Simulation summary

r2SCAN meta-GGA predicts that Li6AgU2N6 (space group P-31c) has a N 2p electron count per atom (filled states) of 4.1 and an occupied N 2p band center relative to the valence band maximum of -3.04 eV. r2SCAN+rVV10 predicts that thallium cerium indium sulfide (Tl3Ce3InS8) (space group R-3m, no. 166) has a Ce 4f electron count per atom (filled states) of 1.1 and a centre of gravity of the occupied Ce 4f states with respect to the Fermi energy of -0.62 eV.